Compound  Symmetry  System  Functional  Result
YRuPO  P4/nmm  -  GGA-PBEsol  density of states N(E) averaged over approximately E$_F$ ± 0.2 eV 0.319 states/eV per atom
trigonal ZrPt$_2$S$_3$Te$_3$  P3m1  -  r2SCAN+rVV10  density of states N(E) averaged over approximately E$_F$ ± 0.2 eV 0.334 states/eV per atom
Lu2Mo2C3  C2/m  -  SCAN  density of states N(E) averaged over approximately E$_F$ ± 0.2 eV 0.297 states/eV per atom
tetragonal Pd$_4$PtFeMn$_4$  P4mm  fixed Mn$_4$FePtNi$_4$ cell  HSE  density of states N(E) averaged over approximately E$_F$ ± 0.2 eV 0.273 states/eV per atom; near-E$_F$ spin polarization -19.70 %; largest single-site spin moment (m$_{max}$) 4.271 Bohr magnetons
cubic Al$_4$MgY  F$\bar{4}$3m  -  r²SCAN  density of states N(E) averaged over approximately E$_F$ ± 0.2 eV 0.632 states/eV per atom
tetragonal Cr$_5$Se$_4$  I4/m  -  GGA-PBEsol  density of states N(E) averaged over approximately E$_F$ ± 0.2 eV 0.991 states/eV per atom
tetragonal Mo$_6$AlNb  P4/mmm  biaxial ε$_∥$ = +3%, (001) plane  GGA-PBEsol  density of states N(E) averaged over approximately E$_F$ ± 0.2 eV 0.978 states/eV per atom; total energy per atom referenced to zero strain 30.12 meV/atom; average in-plane normal stress (+ tensile, − compressive) 9.967 GPa
orthorhombic Al$_4$AgPt$_2$Ir  Pmmm  -  LDA  density of states N(E) averaged over approximately E$_F$ ± 0.2 eV 0.366 states/eV per atom